{"formula": "rhombohedral LaAlO3", "sg": "R-3c", "case": "interstitial Pt, with the pure elements as reservoirs", "xc": "DFT-HSE06", "remark": "a lower state may be missing; a hybrid suits this metal reservoir poorly; not checked against measurements", "formation energy with Fermi level in mid gap [eV]": 7.04, "most stable charge with Fermi level in mid gap [e]": 2, "formation energy with Fermi level at valence band top (charge +2) [eV]": 1.62, "formation energy with Fermi level at valence band top (charge 0) [eV]": 8.78}